Calculated properties

1. cubic TaIrGe (space group F$\bar{4}$3m): HSE06 with spin-orbit coupling where it matters, at 300 K density of states effective mass for electrons m$_{de}$ with the HSE06 hybrid functional 0.64 m_e
2. monoclinic K$_5$CuO$_4$ (space group P2$_1$/c), temperature: 300: Boltzmann equation in PET-MAD, on a structure that the potential relaxed and DFT didn't relative coherence contribution to the lattice thermal conductivity at 300 K (BTE, machine-learned potential) 22.14 %, proportion of heat-carrying phonon scattering due to 4-phonon interactions at 300 K (Peierls-Boltzmann equation, machine-learning force field) 14.7 %, MFP below which phonons contribute 50% of κ$_{lat}$ at 300 K (ML potential, BTE) 8.8 nm, lattice thermal conductivity along the a axis at 300 K from the Boltzmann transport equation with a machine learning interatomic potential 1.70 W/m-K, MLIP-based phonon thermal conductivity in the b direction at 300 K from Boltzmann transport theory 1.15 W/m-K, lattice contribution to the c-axis thermal conductivity at 300 K from Boltzmann transport theory with a machine learning potential (MLP) 1.15 W/m-K
3. monoclinic CsGaSnS$_4$ (space group P2/c): r²SCAN+rVV10 ρ 3.54 g/cm3, decomposition energy (negative if stable) 52 meV per atom, atomization energy per atom 3.70 eV atom⁻¹; vs observed: CsGaSnS4 (α, orthorhombic): density 3.705 g/cm³ (X-ray)
4. trigonal ScZr$_3$Te$_4$ (space group P$\bar{3}$m1), (10$\bar{1}$4) surface: r²SCAN+rVV10 surface formation energy 0.94 J/m²
5. Ge4S5 (space group Immm): r²SCAN+rVV10 enthalpy of formation -0.19 eV atom⁻¹
6. ReAsSe (space group Pmn21): HSE06 with spin-orbit coupling calculated band-gap energy 0.08 eV
7. rhombohedral HgGa$_4$P$_4$Se (space group R3m), (0001) surface: r²SCAN (remark: may be polar) surface formation energy 0.77 J/m²
8. orthorhombic CsAlO$_2$ (space group Cmce): r²SCAN0 (remark: without LO-TO splitting) maximum zone-center phonon frequency (no LO-TO splitting) 965 1/cm
9. monoclinic Ag$_2$NiGeO$_4$ (space group P2/m), temperature: 300: r²SCAN+U relative weight of four-phonon processes in the scattering of heat-conducting phonons at 300 K (r2SCAN+U Boltzmann transport) 15.8 %, MFP above which phonons contribute half of κ$_L$ at 300 K from the Boltzmann transport equation with r²SCAN+U 52.5 nm
10. rhombohedral TiTaRu$_4$AlSi (space group R3m): HSE enthalpy of formation -1.07 eV atom⁻¹
11. rhombohedral ZnAlAsSe (space group R3m): r²SCAN+rVV10 B$_0$ 72 GPa
12. LaNdAl2O6 (space group R32), temperature: 300: HSE κ$_L$,c (300 K, BTE, HSE06) 8.32 W/m-K
13. cubic Sc$_3$NbN$_4$ (space group Pm$\bar{3}$m): r²SCAN enthalpy of formation -1.98 eV atom⁻¹
14. monoclinic AuSi$_2$P$_3$ (space group Cc), temperature: 300: r²SCAN+rVV10 r2SCAN BTE lattice thermal conductivity along c at 300 K 7.27 W/m-K
15. hexagonal VN (space group P6$_3$/mmc): r²SCAN shear modulus 228 GPa, Young modulus 535 GPa; vs observed: VN (NaCl type, Fm-3m): shear modulus 142 GPa, Young's modulus 357 GPa
16. V2PdAg2N (space group P-3m1): r²SCAN enthalpy of formation -0.54 eV atom⁻¹